When Zn<sub>3</sub>GaAlS<sub>6</sub> in R3m, No. 160 is calculated with DFT (LDA), the enthalpy of formation is -0.92 eV/atom.

We ran r2SCAN+rVV10 on VPd2Ag in P4/mmm and found that its enthalpy of formation is -0.17 eV/atom.

We ran DFT-PBEsol on WRe<sub>3</sub>S<sub>6</sub>Te<sub>2</sub> in P3m1, No. 156 (remark: doubtful: it includes the strain energy of another functional's geometry) and found that its enthalpy of formation is -0.30 eV/atom.

When TaRu5Al4 in P4/mmm is calculated with DFT-PBEsol, the enthalpy of formation is -0.63 eV/atom.

We ran DFT (r2SCAN) on Y<sub>3</sub>NO<sub>3</sub> in R-3m, No. 166 and found that its enthalpy of formation is -3.21 eV/atom.

We ran DFT (r2SCAN) on Ta4Ti2C3 in P31m and found that its enthalpy of formation is -0.74 eV/atom.

When CaZn4Se5 in I-4m2 is calculated with DFT-PBEsol, the enthalpy of formation is -0.84 eV/atom.

We ran DFT (r2SCAN) on TiTe<sub>4</sub> in P4/mcc, No. 124 and found that its enthalpy of formation is -0.47 eV/atom.

We ran AM05 on Cs<sub>2</sub>AgPBr<sub>6</sub> in Fm-3m, No. 225 (remark: doubtful: it includes the strain energy of another functional's geometry) and found that its enthalpy of formation is -0.97 eV/atom.

We ran DFT (r2SCAN) on Pd<sub>9</sub>In<sub>2</sub>Sn in P-3m1, No. 164 and found that its enthalpy of formation is -0.49 eV/atom.

We ran MS-PBEl on LaAuO<sub>3</sub> in R-3c, No. 167 (remark: doubtful: it includes the strain energy of another functional's geometry) and found that its enthalpy of formation is -1.58 eV/atom.

We ran DFT-PBEsol on As<sub>2</sub>O<sub>2</sub>Se in I4/mmm, No. 139 and found that its enthalpy of formation is -0.59 eV/atom.